C12H16K2N12O16Zn (No. 12); r2SCAN+rVV10; CBM effective mass 3.30 m_e
orthorhombic Ni4Nb2O9 (No. 60); r2SCAN+U; m*h,b 2.3 m_e; hole eff. mass (c direction) 11 m_e; effective mass of holes in the a direction 25 m_e